Calculated properties

F-terminated Si(100)-(2×1) (one F per dimer atom), C atom (in C6H18N3Ti; bonded to 3 H and N; one of 6 alike) of reacted Ti(NMe2)4 (split into C6H18FN3Ti (with F from the slab, with no bond to the surface) and C2H6N (on Si)), θ = 0.85 nm⁻²; HSE06 ΔSCF on r2SCAN+rVV10 geometries (remark: its lab check passed, but had no case like this; other products may be lower); binding energy E$_{b}$ of the carbon 1s level with respect to the vacuum level of the surface without adsorbates (calibrated to one measured line) 291.47 eV
ligand dissociation step Al(N(CH$_{3}$)$_{2}$)F$_{2}$_ads → AlF$_{2}$_ads + N(CH$_{3}$)$_{2}$_ads on the Al-terminated Ni$_{2}$Al$_{3}$(10$\bar{1}$1) slab; optB88-vdW//rev-vdW-DF2 (remark: the same calculation in rev-vdW-DF2 missed its lab check; the barrier may be far too high, as the path may not begin at the reactant's lowest pose); activation energy from the adsorbed reactant 1.12 eV; saddle-point energy with respect to the gaseous reactant -1.89 eV
4H-SiC (P6$_{3}$mc), O–S complex (O$_{C}$–S$_{C}$), 4H polytype, charge +1, spin 1/2, on the hexagonal site of C and the hexagonal site of C, about C1 symmetry, nucleus: Si with 1 O at 1.87 Å, 2 C at 1.88 to 1.89 Å, 1 Si at 2.39 Å and 1 S at 2.48 Å, 3.1 Å from the atom with the most spin; DD-PBE0 on HSE06 geometries (remark: probably depends on the cell's size; sensitive to the k-mesh); N↑ − N↓ in the atom's Voronoi cell 0.047 electrons
GaAs, Na incorporated on the Ga sublattice, most stable geometry for each charge state; HSE06 hybrid DFT; Ω$_{rel}$ for q = -1 with E$_{F}$ at the valence-band maximum 13.2 Å3; relaxation volume ΔV$_{rel}$ of the -1 charge state, Fermi energy at the conduction band edge -5.5 Å3; linear strain dependence of the formation energy under in-plane biaxial tension on (001), defect charge -1, Fermi level pinned at the valence band edge -69 meV/%; strain sensitivity of the defect formation energy under [110] uniaxial tensile stress, signed minimum over orientations (q = -1, Fermi level at VBM) -42 meV/%; maximum strain derivative of the defect formation energy over orientations, uniaxial tension along [110], charge state -1, Fermi level at the VBM -25 meV/%
HfSiO4 (I41/amd), La on Hf's site next to interstitial H, charge +2, spin 1, about C1 symmetry, nucleus: Si with 4 O at 1.60 to 1.65 Å, 1.65 Å from the atom with the most spin; HSE06 hybrid DFT (remark: the defect's images may have set the spin's place); N↑ − N↓ in the atom's Voronoi cell -0.008 electrons; s contribution to the site's PAW-sphere spin magnetisation -0.003 electrons; p-projected spin magnetization within the atom's PAW sphere -0.007 electrons; N$_{d}$↑ − N$_{d}$↓ in the atom's PAW sphere 0.001 electrons
hydroxylated β-Ga2O3(010), with 5.8 terminal OH and 5.8 bridging OH per nm², reaction O-H* + GaMe2Cl → O-GaMeCl* + CH4 (first ligand exchange), 1.37 nm² cell; r2SCAN+rVV10 (remark: this method missed its lab check on barriers; a lower path may exist); E$_{a}$ (relative to the adsorbed state) 1.28 eV; TS energy vs. separated reactants -0.36 eV; reverse barrier height with respect to the products in their adsorbed state 1.34 eV
OH adsorbed on Ir(211) precovered with 9.1 CO per nm², 1.09 nm² cell; rev-vdW-DF2 (remark: this method missed its lab check on clean surfaces); formation energy relative to H$_{2}$O(g) and H$_{2}$(g) 0.37 eV; change in adsorbate binding energy from the clean surface (positive = weakened, negative = strengthened) 1.06 eV
rutile SnO2 (P42/mnm), N on O's site next to N on O's site, charge +1, spin 1/2, about C1 symmetry, nucleus: Sn with 4 O at 1.96 to 2.08 Å and 2 N at 2.09 to 2.14 Å, 2.09 Å from the atom with the most spin; r2SCAN on HSE06 geometries (remark: this charge is never the stable one; the isotropic part lacks core polarization); Fermi contact term of the ¹¹⁹Sn hyperfine interaction 353 MHz; axial component b of the tin-119 hyperfine tensor (A∥ = A$_{iso}$ + 2b) -13.4 MHz
reaction SiCH3* → CH3* + Si* on Ni/Si-terminated NiSi(010) (axes b < a < c); rev-vdW-DF2 (remark: this method missed its lab check); activation energy from the adsorbed reactant 0.86 eV
amorphous multicomponent oxide with In, Ga and Zn cations in a mole ratio of 2:3:1, O atom (bonded to 3 In; 3.65 Å from the defect) at an O vacancy with one H 2.9 Å away (charge -1; as H on metal; the missing O was bonded to 1 In and 2 Ga; the metals nearest to the vacant site are Ga at 1.4 Å, Ga at 1.6 Å, In at 2.2 Å, Ga at 2.8 Å and Ga at 3.5 Å); r2SCAN meta-GGA (remark: such values missed their lab check; a learned potential made the glass; metals trap two of the electrons, and in HSE06 such forms are almost never as stable as charge +1); C_Q(¹⁷O) 5.60 MHz; asymmetry η$_{Q}$ of the quadrupole coupling tensor 0.09
vapor-phase SiF₂ insertion into a bond of RuCl₂(CO)₃ producing Ru(SiClF₂)Cl(CO)₃; CCSD(T)//ωB97X-D3(BJ) (remark: the same calculation in ωB97M-V missed its lab check on transition metals' reaction enthalpies); ΔH of reaction at 298 K -293.6 kJ/mol
m-ZrO$_{2}$, C–Ta complex (C$_{O}$–Ta$_{Zr}$), charge 0, spin 1/2, on the O site with 4 Zr at a mean 2.21 Å, about C1 symmetry, nucleus: O with 3 Zr at 2.15 to 2.30 Å and 1 Ta at 2.28 Å, 2.63 Å from the atom with the most spin; HSE06 hybrid DFT (remark: this charge is never the stable one); p-projected spin magnetization within the atom's PAW sphere 0.022 electrons